Simulation summary

Calculations on a suspended (100)-oriented film, 0.8 nm in thickness, of CuAl₂ (space group No. 140) (8-layer slab, Al-terminated on both sides, outermost Al–Al interlayer spacing 1.09 Å before relaxation, ordered N adlayer on the top surface at 3.5 atoms/nm², transport along [001] at 300 K) with PBEsol on rescaled r²SCAN geometries (remark: not checked against measurements; partly reconstructed from the ideal cut) yield a ballistic conductance divided by width (G_b/W) of 5.35 G₀/nm, a G_ballistic/A of 0.518 ×10¹⁵ S/m², a conductance per unit cross section relative to bulk in the ballistic limit of 0.453, a ratio of electrical conductivity to that of the bulk for a common constant relaxation time of 0.229 and a ballistic conductance relative to the clean film along the same crystal direction of 0.639.

Calculations on a suspended (100)-oriented film, 0.69 nm in thickness, of Al₂Sc (space group No. 227) (7-layer slab, both surfaces Al-terminated, T = 300 K, transport along the higher-conductance in-plane <110> direction) with PBEsol on rescaled r²SCAN geometries (remark: not checked against measurements; the relaxation wasn't fully converged; functionals differ widely on its moments) yield a ballistic conductance per unit width at E − E_F = -0.2 eV of 3.96 G₀/nm, a ballistic conductance per unit width at E − E_F = -0.1 eV of 3.18 G₀/nm, a ballistic conductance per unit width at E − E_F = +0.1 eV of 3.72 G₀/nm and a ballistic conductance per unit width at E − E_F = +0.2 eV of 2.39 G₀/nm.

Calculations on a free-standing 0.64 nm thick (11-20) film of Al3Ir (space group P63/mmc) (3 atomic layers, 300 K, current along [0001]) with PBEsol + non-self-consistent spin-orbit coupling on rescaled r²SCAN geometries (remark: not checked against measurements) yield a ballistic conductance per unit width at E − E_F = -0.2 eV of 2.97 G₀/nm, a ballistic conductance per unit width at E − E_F = -0.1 eV of 2.79 G₀/nm, a ballistic conductance per unit width at E − E_F = +0.1 eV of 3.19 G₀/nm and a ballistic conductance per unit width at E − E_F = +0.2 eV of 2.78 G₀/nm.

With PBEsol on rescaled r²SCAN geometries, we obtain for a free-standing 0.64 nm thick (111) film of Nb3Al (space group Pm-3n) (9 atomic layers, both faces Al-terminated, 300 K, current along [1-21]) (remark: not checked against measurements) a ballistic conductance per unit width at E − E_F = -0.2 eV of 3.58 G₀/nm, a ballistic conductance per unit width at E − E_F = -0.1 eV of 3.45 G₀/nm, a ballistic conductance per unit width at E − E_F = +0.1 eV of 2.58 G₀/nm and a ballistic conductance per unit width at E − E_F = +0.2 eV of 2.23 G₀/nm.

Calculations on a suspended (010)-oriented film, 1.24 nm in thickness, of TiSi₂ (space group No. 70) (18-atomic-layer slab, a shortest and c longest, Si termination on both sides, each cut 0.72 Å above the next Ti plane, ordered H overlayer adsorbed on the top side at a coverage of 4.9 atoms nm⁻², T = 300 K, I ∥ [100]) with PBEsol on rescaled r²SCAN geometries (remark: not checked against measurements) yield a ballistic conductance per unit width at E − E_F = -0.2 eV of 8.58 G₀/nm, a ballistic conductance per unit width at E − E_F = -0.1 eV of 8.09 G₀/nm, a ballistic conductance per unit width at E − E_F = +0.1 eV of 7.62 G₀/nm and a ballistic conductance per unit width at E − E_F = +0.2 eV of 7.11 G₀/nm.

With r²SCAN, we obtain for a suspended (111)-oriented film, 0.43 nm in thickness, of OsAl (space group No. 221) (thickness 5 atomic layers, two Al-terminated surfaces, T = 300 K, I ∥ [1-21]) (remark: not checked against measurements; magnetic here, unlike the bulk, perhaps spuriously; functionals differ widely on its moments) a ballistic conductance per unit width at E − E_F = -0.2 eV of 3.46 G₀/nm, a ballistic conductance per unit width at E − E_F = -0.1 eV of 4.06 G₀/nm, a ballistic conductance per unit width at E − E_F = +0.1 eV of 5.69 G₀/nm and a ballistic conductance per unit width at E − E_F = +0.2 eV of 5.15 G₀/nm.

Calculations on a suspended (0001)-oriented film, 1.34 nm in thickness, of Re (space group No. 194) (6-monolayer film, J ∥ [1-100], 300 K) with PBEsol on rescaled r²SCAN geometries (remark: not checked against measurements) yield a ballistic conductance per unit width at E − E_F = -0.2 eV of 24.9 G₀/nm, a ballistic conductance per unit width at E − E_F = -0.1 eV of 22.9 G₀/nm, a ballistic conductance per unit width at E − E_F = +0.1 eV of 19.0 G₀/nm and a ballistic conductance per unit width at E − E_F = +0.2 eV of 17.0 G₀/nm.

With RPBE on rescaled r²SCAN geometries, we obtain for a suspended (100)-oriented film, 1.83 nm in thickness, of TaP (space group No. 109) (11-monolayer film, J ∥ [001], 300 K) (remark: not checked against measurements; functionals differ widely on its moments) a ballistic conductance divided by width (G_b/W) of 1.69 G₀/nm, a G_ballistic/A of 0.0710 ×10¹⁵ S/m², a conductance per unit cross section relative to bulk in the ballistic limit of 2.98, a ratio of electrical conductivity to that of the bulk for a common constant relaxation time of 1.45 and a majority-spin fraction of the ballistic conductance of 57 %.

With r²SCAN, we obtain for a suspended (010)-oriented film, 0.52 nm in thickness, of PdSi (space group No. 62) (3-monolayer film, J ∥ [100], 300 K) (remark: not checked against measurements) a ballistic conductance per unit width at E − E_F = -0.2 eV of 2.12 G₀/nm, a ballistic conductance per unit width at E − E_F = -0.1 eV of 2.31 G₀/nm, a ballistic conductance per unit width at E − E_F = +0.1 eV of 2.93 G₀/nm and a ballistic conductance per unit width at E − E_F = +0.2 eV of 3.48 G₀/nm.

Calculations on a free-standing 0.49 nm thick (0001) film of Ta2N (space group P-3m1) (3 atomic layers, both faces Ta-terminated and cut 1.26 Å above the next N layer, 300 K, current along [1-100]) with PBEsol + non-self-consistent spin-orbit coupling on rescaled r²SCAN geometries (remark: not checked against measurements) yield a ballistic conductance divided by width (G_b/W) of 5.58 G₀/nm, a G_ballistic/A of 0.887 ×10¹⁵ S/m², a conductance per unit cross section relative to bulk in the ballistic limit of 1.35 and a ratio of electrical conductivity to that of the bulk for a common constant relaxation time of 1.27.

With RPBE on rescaled r²SCAN geometries, we obtain for a free-standing 1.14 nm thick (110) film of Cu (space group Fm-3m) (9 atomic layers, with 5.5 N atoms/nm² adsorbed in an ordered layer on the top face, 300 K, current along [1-10]) (remark: not checked against measurements) a ballistic conductance divided by width (G_b/W) of 9.22 G₀/nm, a G_ballistic/A of 0.611 ×10¹⁵ S/m², a conductance per unit cross section relative to bulk in the ballistic limit of 0.547, a ratio of electrical conductivity to that of the bulk for a common constant relaxation time of 0.275 and a ballistic conductance relative to the clean film along the same crystal direction of 0.535.

Calculations on a suspended (0001)-oriented film, 1.08 nm in thickness, of Os (space group No. 194) (5 atomic layers thick, top surface covered by an ordered nitrogen overlayer at 7.7 atoms nm⁻², T = 300 K, current ∥ [1-100]) with PBEsol + non-self-consistent spin-orbit coupling on rescaled r²SCAN geometries (remark: not checked against measurements) yield a ballistic conductance per unit width at E − E_F = -0.2 eV of 14.7 G₀/nm, a ballistic conductance per unit width at E − E_F = -0.1 eV of 15.4 G₀/nm, a ballistic conductance per unit width at E − E_F = +0.1 eV of 16.5 G₀/nm and a ballistic conductance per unit width at E − E_F = +0.2 eV of 16.2 G₀/nm.